At the r²SCAN with spin–orbit coupling level, hexagonal dinickel germanide (space group P63/mmc, hexagonal) (r2SCAN structure) (remark: the lattice has imaginary phonons at 295 K in one or more functionals) shows a G/A (ballistic) across (0001) of 0.756 ×10¹⁵ S/m², a G/A (ballistic) across (10-10) of 0.958 ×10¹⁵ S/m², a G/A (ballistic) across (11-20) of 0.942 ×10¹⁵ S/m² and a G/A (ballistic) across (10-11) of 0.892 ×10¹⁵ S/m². According to DFT (PBEsol), HfMoSi (space group Pnma) (r2SCAN structure, axes b < a < c) has a G/A (ballistic) across (111) of 0.357 ×10¹⁵ S/m². At the DFT (PBEsol) level, cubic PdAsSe (space group P213, cubic) (r2SCAN structure) shows a G/A (ballistic) across (001) of 0.438 ×10¹⁵ S/m², a G/A (ballistic) across (110) of 0.439 ×10¹⁵ S/m² and a G/A (ballistic) across (111) of 0.452 ×10¹⁵ S/m². At the r²SCAN with spin–orbit coupling level, Pd5AlI2 (space group I4/mmm) (r2SCAN structure) (remark: without dispersion, so weakly bound layers or chains may lie too far apart) shows a G/A (ballistic) across (001) of 0.0611 ×10¹⁵ S/m², a G/A (ballistic) across (100) of 0.186 ×10¹⁵ S/m², a G/A (ballistic) across (110) of 0.229 ×10¹⁵ S/m², a G/A (ballistic) across (101) of 0.183 ×10¹⁵ S/m² and a G/A (ballistic) across (111) of 0.227 ×10¹⁵ S/m². At the DFT (PBEsol) level, tetragonal LaIr2B2C (space group I4/mmm, tetragonal) (r2SCAN structure) shows a G/A (ballistic) across (001) of 0.496 ×10¹⁵ S/m², a G/A (ballistic) across (100) of 0.639 ×10¹⁵ S/m², a G/A (ballistic) across (110) of 0.625 ×10¹⁵ S/m², a G/A (ballistic) across (101) of 0.621 ×10¹⁵ S/m² and a G/A (ballistic) across (111) of 0.619 ×10¹⁵ S/m². At the LAK level, orthorhombic Hf2CuGe4 (space group Cmcm, orthorhombic) (r2SCAN structure, axes c < a < b) shows a G/A (ballistic) across (111) of 0.358 ×10¹⁵ S/m². According to r2SCAN meta-GGA, hexagonal Zr5Sn3P (space group P63/mcm, hexagonal) (r2SCAN structure) has a G/A (ballistic) across (0001) of 0.370 ×10¹⁵ S/m², a G/A (ballistic) across (10-10) of 0.242 ×10¹⁵ S/m², a G/A (ballistic) across (11-20) of 0.246 ×10¹⁵ S/m² and a G/A (ballistic) across (10-11) of 0.340 ×10¹⁵ S/m². According to HSE06 hybrid DFT, orthorhombic ZrPtGe (space group Pnma, orthorhombic) (r2SCAN structure, axes b < a < c) (remark: its Fermi surface is small, so slight doping could change this greatly) has a G/A (ballistic) across (111) of 0.0450 ×10¹⁵ S/m². At the LAK level, cubic ZrCu2Zn (space group Fm-3m, cubic) (r2SCAN structure) shows a G/A (ballistic) across (001) of 0.461 ×10¹⁵ S/m², a G/A (ballistic) across (110) of 0.486 ×10¹⁵ S/m² and a G/A (ballistic) across (111) of 0.504 ×10¹⁵ S/m². At the r²SCAN with spin–orbit coupling level, orthorhombic MoPt2 (space group Immm, orthorhombic) (r2SCAN structure, axes a < b < c) (remark: the lattice has imaginary phonons at 295 K in one or more functionals) shows a G/A (ballistic) across (001) of 0.537 ×10¹⁵ S/m², a G/A (ballistic) across (100) of 1.18 ×10¹⁵ S/m², a G/A (ballistic) across (010) of 0.715 ×10¹⁵ S/m², a G/A (ballistic) across (110) of 1.04 ×10¹⁵ S/m², a G/A (ballistic) across (101) of 1.14 ×10¹⁵ S/m² and a G/A (ballistic) across (011) of 0.683 ×10¹⁵ S/m². According to LAK, palladinite (palladium monoxide) (r2SCAN structure) (remark: it has a gap, or nearly one, in some functional, so may be no metal) has a G/A (ballistic) across (001) of 0.0661 ×10¹⁵ S/m², a G/A (ballistic) across (100) of 0.0834 ×10¹⁵ S/m², a G/A (ballistic) across (110) of 0.0859 ×10¹⁵ S/m², a G/A (ballistic) across (101) of 0.0812 ×10¹⁵ S/m² and a G/A (ballistic) across (111) of 0.0845 ×10¹⁵ S/m². At the DFT (PBEsol) level, Sr (space group Im-3m) (r2SCAN structure) shows a G/A (ballistic) across (001) of 0.226 ×10¹⁵ S/m², a G/A (ballistic) across (110) of 0.220 ×10¹⁵ S/m² and a G/A (ballistic) across (111) of 0.223 ×10¹⁵ S/m². According to r²SCAN with spin–orbit coupling, orthorhombic CsHg2 (space group Imma, orthorhombic) (r2SCAN structure, axes a < b < c) has a G/A (ballistic) across (001) of 0.202 ×10¹⁵ S/m², a G/A (ballistic) across (100) of 0.260 ×10¹⁵ S/m², a G/A (ballistic) across (010) of 0.209 ×10¹⁵ S/m², a G/A (ballistic) across (110) of 0.246 ×10¹⁵ S/m², a G/A (ballistic) across (101) of 0.234 ×10¹⁵ S/m² and a G/A (ballistic) across (011) of 0.204 ×10¹⁵ S/m². At the r²SCAN with spin–orbit coupling level, hexagonal CaZn5 (space group P6/mmm, hexagonal) (remark: not checked against measurements) shows a G/A (ballistic) across (0001) of 0.569 ×10¹⁵ S/m², a G/A (ballistic) across (10-10) of 0.560 ×10¹⁵ S/m², a G/A (ballistic) across (11-20) of 0.589 ×10¹⁵ S/m², a G/A (ballistic) across (10-11) of 0.653 ×10¹⁵ S/m² and an average Sharvin conductance per unit area over all plane orientations of 0.624 ×10¹⁵ S/m². According to r2SCAN meta-GGA, cubic Ni2ScAl (space group Fm-3m, cubic) (remark: not checked against measurements) has a G/A (ballistic) across (001) of 0.704 ×10¹⁵ S/m², a G/A (ballistic) across (110) of 0.839 ×10¹⁵ S/m², a G/A (ballistic) across (111) of 0.925 ×10¹⁵ S/m² and an average Sharvin conductance per unit area over all plane orientations of 0.836 ×10¹⁵ S/m². At the LAK level, L12 ZrIr3 (space group Pm-3m, cubic) (r2SCAN structure) shows a G/A (ballistic) across (001) of 0.871 ×10¹⁵ S/m², a G/A (ballistic) across (110) of 0.844 ×10¹⁵ S/m² and a G/A (ballistic) across (111) of 0.855 ×10¹⁵ S/m².